[HSE06 hybrid DFT] GaSb(110)/InGaAs2(100) [zincblende (110)] interface (remark: not checked against measurements): valence band step from InGaAs2 to GaSb = 0.60 eV, conduction band step from InGaAs2 to GaSb = 0.66 eV